1. BaSr3Co4F16 [Cm]: r2SCAN maximum spin magnetic moment on a single atom 2.770 Bohr magnetons
2. intermetallic NiCuAl [#44]: PBE unit cell dimension a 2.747 angstrom, b 3.302 angstrom, lattice parameter c 8.065 angstrom, crystal density 6.773 g/cm^3, mean nearest-neighbor separation 2.511 angstrom